Simulation summary

r2SCAN gives MoPd5Cu4 (P4/mmm) a B0 of 187 GPa.